DFT results

Task: estimate the PET-MAD-S 1.6 (machine-learned potential) result for In$_2$NAs (No. 160) ((11-20) plane strained biaxially by +1.5%).
Answer: atomic volume 22 A^3/atom

Q: What does PBE give for PbSn (No. 166) ((10-10) plane strained biaxially by -1.5%)?
A: The density of electronic states g(E) within roughly 0.2 eV on either side of the Fermi level is 0.537 states/eV per atom, the Fermi velocity averaged over the Fermi surface is 12.78 10⁵ m/s and the average in-plane stress (tensile positive) is 0.041 GPa.